1. Ac₂SnI₂ (R-3m, #166): r²SCAN+rVV10 shifted to the HSE06 gap index of refraction at 589 nm for light polarized perpendicular to the c-axis 2.72, n (E ∥ c, λ = 589 nm) 3.37
2. MgCo₄O₈ (R3m, #160): r²SCAN+U shifted to the HSE06 gap index of refraction at 589 nm for light polarized perpendicular to the c-axis 3.70, n (E ∥ c, λ = 589 nm) 2.96
3. Ag₂IrCl₂F₄ (P-1, #2): r²SCAN shifted to the HSE06 gap real part of the refractive index at 589 nm with the electric field 27° off the a axis 1.82, refractive index at 589 nm for light polarized at 39° to b 1.98, n(589 nm) at 57° from c 2.04
4. ordered Ga₀.₅Al₀.₅Sb (R3m, #160): r²SCAN+rVV10 shifted to the HSE06 gap index of refraction at 589 nm for light polarized perpendicular to the c-axis 4.16, n (E ∥ c, λ = 589 nm) 4.17
5. Cu₂HfS₃ (C2/m, #12): r²SCAN shifted to the HSE06 gap real part of the refractive index at 589 nm with the electric field 36° off the a axis 3.16, refractive index n_b at 589 nm 3.30, n(589 nm) at 41° from c 3.47
6. RbSrI₂Cl (P4/mmm, #123): r²SCAN shifted to the HSE06 gap with spin–orbit coupling index of refraction at 589 nm for light polarized perpendicular to the c-axis 1.77, n (E ∥ c, λ = 589 nm) 1.72
7. ordered SnTe₀.₅Se₀.₅ (Pmc2₁, #26): r²SCAN+rVV10 shifted to the HSE06 gap refractive index at 589 nm for light polarized along a 6.03, refractive index n_b at 589 nm 6.25, n (E ∥ c, λ = 589 nm) 5.04
8. YAlTe3 (Ama2): r²SCAN+rVV10 shifted to the HSE06 gap refractive index at 589 nm for light polarized along a 3.19, refractive index n_b at 589 nm 2.88, n (E ∥ c, λ = 589 nm) 3.19